First-principles data

According to GLLB-SC, monoclinic Cs₂KCo₃Se₆ (C2/m) (ε_biax = -1.2% in the (100) plane) has a calculated band gap of 1.1 eV.